First-principles data

Compound  Case  Theory  Remark  Mean polar angle of the tail axes w.r.t. the surface normal [degrees]
surface-hydroxylated alpha-Al2O3(0001) with bridged OH groups at an areal density of 15.3 nm⁻²  ordered monolayer of the aminosilane C10H16F9NSi (O-H* + R-SiMe2(NMe2) → O-SiMe2R* + HNMe2, R = 1H,1H,2H,2H-perfluorohexyl), Γ = 2.56 molecules nm⁻², 2/cell  rev-vdW-DF2  this kind of calculation missed its lab check; such tilts were far too large  36.5
wurtzite ZnO, clean (10-10) surface  ordered monolayer of the thiol C7H8S (R-SH → RS* + H*, R = benzyl, H* on a surface anion), Γ = 3.98 molecules nm⁻², 2/cell  rev-vdW-DF2  this kind of calculation missed its lab check; such tilts were far too large  37.5
bare Au(111)  ordered monolayer of the thiol C11H24OS (R-SH → RS* + ½ H2, R = 11-hydroxyundecyl), 5.49 molecules per nm², 2 per cell  rev-vdW-DF2  this kind of calculation missed its lab check; without the metal adatoms that real thiolates bind; such tilts were far too large; without the herringbone reconstruction  22.5
bare NiAl(110)  ordered monolayer of the phosphonic acid C10H6F17O3P (R-PO(OH)2 → RPO3H* + ½ H2, R = 1H,1H,2H,2H-perfluorodecyl), 3.46 molecules per nm², 2 per cell  rev-vdW-DF2  this kind of calculation missed its lab check; such tilts were far too large  30.5